monoclinic Ge2BiSb3Te8 (space group Pm, monoclinic), freestanding sheet, 1-layer-thick film
functional: rev-vdW-DF2
E_f: -0.07 eV atom⁻¹

cubic SnP2 (space group Pa-3, cubic)
functional: DFT-HSE06
remark: doubtful: it includes the strain energy of another functional's geometry
E_f: 0.01 eV atom⁻¹